- KNaS (space group Pnma), S interstitial, growth conditions giving the lowest defect formation energy: r²SCAN with HSE06 band edges (remark: further charges may be stable) formation energy ΔE$_f$ with the Fermi level at the center of the bandgap 0.93 eV
- Sc$_2$Mo$_3$O$_{12}$ (space group Pbcn), C-on-O substitution, 8d (0.17, 0.36, 0.2), at the defect's most favourable chemical potentials: r²SCAN with HSE06 band edges (remark: further charges may be stable) formation energy ΔE$_f$ with the Fermi level at the center of the bandgap 4.08 eV